First-principles data

Calculations on delafossite CuGaO2 (uniaxially strained by +3.6% along [0001], zero transverse strain) with PET-OMat-S+D3(BJ) (machine-learned potential) yield an energy relative to the unstrained cell of 19.70 meV/atom and a uniaxial stress, positive in tension of 15.16 GPa.
With PBEsol, we obtain for CaF2-type PtAl2 ((110) in-plane biaxial strain of +4.5%, no out-of-plane cell relaxation) (remark: doubtful) an energy relative to the unstrained cell of 59.13 meV/atom.
With r2SCAN+D3(BJ), we obtain for zinc-blende GaAs (F-43m) ((001) biaxial strain, ε = -2%) an energy relative to the unstrained cell of 7.522 meV/atom and a mean in-plane stress, positive in tension of -2.735 GPa.
With rev-vdW-DF2, we obtain for graphite (C) (P63/mmc) (-1.5% uniaxial strain along [11-20]) an energy relative to the unstrained cell of 6.450 meV/atom and a uniaxial stress, positive in tension of -15.69 GPa.
With PBEsol+D3(BJ), we obtain for Al3NP2 (P3m1) ((11-20) in-plane biaxial strain of +1.6%, no out-of-plane cell relaxation) an energy relative to the unstrained cell of 6.679 meV/atom and a mean in-plane stress, positive in tension of 3.897 GPa.
With Tersoff (force field), we obtain for diamond-cubic Ge (Fd-3m) ((001) biaxial strain, ε = +0.75%) an energy relative to the unstrained cell of 1.209 meV/atom and a mean in-plane stress, positive in tension of 1.130 GPa.
With PET-MAD-S 1.6+D3(BJ) (machine-learned potential), we obtain for B1 SrS (uniaxially strained by +2.4% along [111], zero transverse strain) an energy relative to the unstrained cell of 4.305 meV/atom and a uniaxial stress, positive in tension of 2.132 GPa.
Calculations on Li (Im-3m) (-1.5% biaxial strain in the (001) plane) with PET-MAD-S 1.6 (machine-learned potential) yield an energy relative to the unstrained cell of 0.167 meV/atom and a mean in-plane stress, positive in tension of -0.053 GPa.
Calculations on rock-salt NaCl (Fm-3m) (under uniaxial strain of -1.6% in the [110] direction) with PBE+D3(BJ) yield an energy relative to the unstrained cell of 0.590 meV/atom and a uniaxial stress, positive in tension of -0.615 GPa.
Calculations on NaTlO2 (R-3m) ((0001) in-plane biaxial strain of -3%, no out-of-plane cell relaxation) with PBEsol yield an energy relative to the unstrained cell of 20.63 meV/atom and a mean in-plane stress, positive in tension of -8.368 GPa.
With EAM (force field), we obtain for B2 CoAl (Pm-3m) ((001) biaxial strain, ε = -1%) an energy relative to the unstrained cell of 0.175 meV/atom and a mean in-plane stress, positive in tension of -0.005 GPa.
With Tersoff (force field), we obtain for zinc-blende ZnO (uniaxially strained by -4.5% along [111], zero transverse strain) an energy relative to the unstrained cell of 16.93 meV/atom and a uniaxial stress, positive in tension of -10.35 GPa.
Calculations on wurtzite ZnS ((0001) biaxial strain, ε = -0.75%) with PBEsol yield an energy relative to the unstrained cell of 1.336 meV/atom and a mean in-plane stress, positive in tension of -1.212 GPa.
With CHGNet 0.3.0 (machine-learned potential), we obtain for SrC2-I (under uniaxial strain of +2% in the [110] direction) an energy relative to the unstrained cell of 0.846 meV/atom and a uniaxial stress, positive in tension of 0.672 GPa.
Calculations on CdCl2-type CdBr2 (R-3m) (+3% uniaxial strain along [11-20]) with PBE+D3(BJ) yield an energy relative to the unstrained cell of 2.683 meV/atom and a uniaxial stress, positive in tension of 1.034 GPa.
Calculations on Pt2Al3 (P-3m1) (under uniaxial strain of -0.5% in the [0001] direction) with MACE-MPA-0 (machine-learned potential) yield an energy relative to the unstrained cell of 0.266 meV/atom and a uniaxial stress, positive in tension of -1.043 GPa.